With r2SCAN, we obtain for CuSnS₂O₈ (P1̄) a volume of 11.9 Å³/atom. Calculations on Ta6Cr3Fe3C2 (Imm2) with r2SCAN yield a nearest neighbours (Ta–C) of 2.16 Å, a nearest neighbours (Cr–Cr) of 2.42 Å and a nearest neighbours (Cr–Fe) of 2.43 Å. Calculations on Zn₆IrZr₂ (P3̄m1) with r2SCAN yield a colour CIELAB (L*) of 78, a colour CIELAB (a*) of 0.00, a colour CIELAB (b*) of 1 and a colour CIELAB (C*) of 1. Calculations on Cu₄CaAs₃ (P4/mmm) with r2SCAN yield an electrons per atom (filled shells, Cu 3d) of 9.7, a band centre from the Fermi level (filled shells, Cu 3d) of -3.29 eV, an electrons per atom (filled shells, As 4s) of 1.7, a band centre from the Fermi level (filled shells, As 4s) of -11.96 eV, an electrons per atom (filled shells, As 4p) of 4.2 and a band centre from the Fermi level (filled shells, As 4p) of -4.19 eV. Calculations on CrMnMg₃₀O₃₂ (P4/mmm) with r²SCAN+U yield a formation energy of -2.96 eV/atom. With r²SCAN+rVV10, we obtain for Bi₂CaO₄ (C2/m) an elastic constant (C46) of 8.9 GPa. Calculations on Na6CaBr8 (Fm-3m) with r²SCAN + SOC yield a valence spin splitting of 0.00 meV, a valence spin splitting coefficient α of 0.00 eV Å, a conduction spin splitting of 0.00 meV and a conduction spin splitting coefficient α of 0.00 eV Å. Calculations on TlSr2OsO6 (P1) with HSE06 yield a sizes of the largest moments within atomic spheres (Os) of 0.88 μB and a sizes of the largest moments within atomic spheres (O) of 0.11 μB.